Simulation summary

Q: What does PBE give for γ-Li₃AsO₄ (-0.75% equibiaxial strain in (001)) (remark: doubtful: the differences between the cells may be largely numerical noise or rounding)?
A: The mean electron mass is 0.63 electron masses.

Task: estimate the PBE result for Li8PbO6 (R-3).
Answer: mean electron mass 0.69 electron masses

Q: What does revPBE+D3(BJ) give for a 2D sheet of Sb₂S₃?
A: The mean electron mass is 0.24 electron masses.

Q: What does PBE+D3(BJ) give for vacancy-ordered double perovskite SnRb₂Cl₆ (Fm-3m)?
A: The mean electron mass is 0.50 electron masses.